{"formula": "chalcopyrite AgAlSe2", "sg": "I-42d", "case": "-0.5% biaxial strain in the (001) plane", "xc": "PBEsol", "calculated band gap [eV]": 1.07, "experimental value": "unstrained AgAlSe2 (chalcopyrite, I-42d): band gap = 2.55 eV"}
{"formula": "AlLu3O6", "sg": "Cmc21, no. 36", "case": "+3.6% (100) biaxial strain", "xc": "HSE06", "calculated band gap [eV]": 5.62}